- FeAgLaBaO₅ (space group P4/nmm, tetragonal): r2SCAN+U net magnetic moment μ 0.00 μB/atom
- AlCa₃As₃ (space group Cmce, orthorhombic): r²SCAN net magnetic moment μ 0.00 μB/atom
- SnSrCs₂I₆ (space group P2₁/m, monoclinic): r²SCAN net magnetic moment μ 0.00 μB/atom
- Al₄Co₅ (space group I4/mmm, tetragonal): r²SCAN (remark: the magnetic order is undecided) net magnetic moment μ 0.32 μB/atom
- Tm2Cr2O7 (space group Cm): r2SCAN+U (remark: 4f moments left out) net magnetic moment μ 0.00 μB/atom
- HfYLaSe₅ (space group P2₁/c, monoclinic): r2SCAN+rVV10 net magnetic moment μ 0.00 μB/atom
- VCaO₃ (space group P2₁, monoclinic): r²SCAN (remark: the magnetic order is undecided) net magnetic moment μ 0.20 μB/atom
- GaMnFe₂ (space group P4/mmm, tetragonal): r²SCAN net magnetic moment μ 2.04 μB/atom
- HoCoFeCl7 (space group P-1): r2SCAN+U+rVV10 (remark: 4f moments left out; the magnetic order is undecided) net magnetic moment μ 0.70 μB/atom
- Ga₂TaGe₂ (space group P4mm, tetragonal): r²SCAN net magnetic moment μ 0.00 μB/atom
- TiCr₂O₆ (space group P2₁, monoclinic): r2SCAN+U net magnetic moment μ 0.44 μB/atom
- Pd₂CoH₂ (space group R-3m, rhombohedral): r²SCAN net magnetic moment μ 0.00 μB/atom